Task: estimate the optB86b-vdW result for TiPd in P4/nmm.
Answer: DOS within ~0.2 eV of EF 1.071 states/eV per atom and mean magnitude of the group velocity on the Fermi surface 2.573 10⁵ m/s

Q: What does r2SCAN give for intermetallic Lu4FeMg3 in #123 (keeping the Lu4FeZn3 lattice)?
A: The DOS within ~0.2 eV of EF is 0.735 states/eV per atom, the G_Hill is 40.30 GPa, the polycrystalline Young's modulus (Hill) is 105.9 GPa, the elastic tensor component C11 is 133.3 GPa, the elastic tensor component C12 is 72.45 GPa and the elastic tensor component C13 is 83.50 GPa.

Task: estimate the LDA (VWN) result for NbSe (niobium selenide) in #187.
Answer: DOS within ~0.2 eV of EF 0.705 states/eV per atom and mean magnitude of the group velocity on the Fermi surface 4.921 10⁵ m/s

Task: estimate the LDA result for PtTa2S4Se2 in #12.
Answer: DOS within ~0.2 eV of EF 0.151 states/eV per atom

Task: estimate the optB88-vdW result for MnCo2Se4 (manganese cobalt selenide) in #12.
Answer: DOS within ~0.2 eV of EF 0.559 states/eV per atom, spin polarisation of the electronic states near the Fermi level -21.94 % and max. atomic spin moment ms 3.798 Bohr magnetons

Q: What does r2SCAN give for FeSbP in #31 (keeping the RuSbP lattice)?
A: The DOS within ~0.2 eV of EF is 0.235 states/eV per atom, the G_Hill is 82.13 GPa, the polycrystalline Young's modulus (Hill) is 183.9 GPa, the Hill-averaged Poisson ratio is 0.120, the aggregate compressional wave velocity VP is 5.431 km/s and the polycrystalline shear wave velocity is 3.570 km/s.

Q: What does HSE06 give for A15 V3Co ((110) plane strained biaxially by +2%, remaining dimensions unchanged)?
A: The DOS within ~0.2 eV of EF is 0.346 states/eV per atom, the elastic strain energy is 16.03 meV/atom and the average in-plane stress (σxx + σyy)/2 (tensile > 0) is 10.26 GPa.

Q: What does HSE06 give for ThSi2-type YSi2 in #141 (ε_biax = +1% in the (110) plane)?
A: The DOS within ~0.2 eV of EF is 0.262 states/eV per atom, the elastic strain energy is 2.142 meV/atom and the average in-plane stress (σxx + σyy)/2 (tensile > 0) is 1.885 GPa.